DFT results

rhombohedral K₃TeO₃F₃ [R3], under biaxial strain of -1.5% in the (0001) plane | HSE06 | lattice constant a 6.197 Å | lattice parameter c 15.64 Å | density 3.350 g/cm³ | mean nearest-neighbor separation 2.137 Å | d_min(F–first shell) 2.013 Å | longest center-to-vertex distance in the F coordination polyhedron 2.013 Å
trigonal ordered HfSe₁.₇₅Te₀.₂₅ [P3m1] | r2SCAN+D3(BJ) | E_form -1.48 eV/atom